Computed values

amorphous SiO2 with 4.1 OH per nm², reaction O-H* + Si2H6 → O-SiH2(SiH3)* + H2, 1.45 nm² cell
functional: ωB97M-V//r2SCAN+rVV10
remark: r2SCAN+rVV10 missed its lab check on barriers; one patch of a glass that a learned potential made; the slab has a lower form
activation barrier (from the adsorbed state): 1.83 eV
transition-state energy (relative to the separated reactants): 1.27 eV

aluminum nitride (P63mc), Al-site Sb at an IDB* on the (10-10) plane, in the q = 0 charge state
functional: r²SCAN
remark: not checked against measurements
segregation energy (on the site nearest the fault plane, negative if bound): -0.076 eV

regular O atom near the interface of amorphous SiO2 on β-Ga2O3(-201), 0.4 Å into the amorphous SiO2 from interface 2, total charge +1, reaction: O-H → H on another O, sought towards the channel's middle
functional: r2SCAN + harmonic transition-state theory
remark: one path at one site in one model; only H's modes are counted; no tunnelling; not checked against measurements
kinetic isotope effect on the forward rate, hydrogen over deuterium (at 125 °C): 3.6
kinetic isotope effect on the forward rate, hydrogen over deuterium (at 400 °C): 2.4
kinetic isotope effect on the reverse rate, hydrogen over deuterium (at 125 °C): 3.7
kinetic isotope effect on the reverse rate, hydrogen over deuterium (at 400 °C): 2.4

Si3Ge (space group P-4m2) in which In replaces 2.08% of the Si atoms (7.5×10²⁰ cm⁻³), ordered alloy, periodic array of neutral dopants, site beside 2 Si and 2 Ge, at the undoped r2SCAN lattice, site symmetry mm2, no spin-orbit coupling
functional: TASK on r2SCAN geometries
remark: not checked against measurements; another form is close in energy, and other methods may prefer it
Fermi level below the valence band edge: 0.270 eV
Fermi level below the conduction band edge: 0.909 eV